{"compound": "KAuCdS2", "space_group": "P2/c", "system": "(010) face, 5.3 Å slab", "method": "HSE06", "mean nearest-neighbour distance [angstrom]": 2.545, "height difference between the highest and lowest nuclei in the film [angstrom]": 4.524, "smallest interatomic separation [angstrom]": 2.336}